DFT results

Crystal & Space group & Functional & Cell volume per atom [Å^3/atom] \\
\hline
orthorhombic FeRuSi4 & Cmce, no. 64 & r2SCAN meta-GGA & 13.1 \\